DFT results

We ran SCAN on ordered CdSe0.75S0.25 [P-43m] and found that its energy of mixing ΔE_mix (reference states: CdS and CdSe, both in space group F-43m) is 2.612 meV per atom.